First-principles data

crystal & case & theory & remark & Si 2p core-level binding-energy shift ΔE$_{B}$ from the average peak position inside the pristine silicon [eV] \\
\hline
SiO$_{2}$ on (001) silicon & Si atom (bonded to 1 F at 1.57 Å and 3 O at 1.60 Å; bonded to the added F; 3.7 Å into the amorphous SiO2 from the interface) at an O dangling bond (backed by one Si) with F in place of the O (charge 0; 3.9 Å into the amorphous SiO2 from the interface) in a stack & HSE06 ΔSCF & atoms' shifts narrowly missed their lab check; one small model of the interface; the frozen core made Si's shifts 12% too large in test molecules; includes this model's interface dipole & 4.33 \\